HfSi<sub>2</sub> (hafnium disilicide) (#63), Hf excess of 0.2 at.% by PBEsol + dilute-defect thermodynamics (remark: the same calculation in r2SCAN missed its lab check on diffusion in compounds) -> E<sub>a</sub>,eff(V_Si, ∥b, 300 °C), formation + migration 1.75 eV, E<sub>a</sub> = E<sub>f</sub> + E<sub>m</sub> for diffusion along [010] mediated by Hf antisite-vacancy pairs at 300 °C, effective value 2.69 eV, effective Arrhenius activation energy at 300 °C for interstitial diffusion of Si along [010], defect formation included 5.66 eV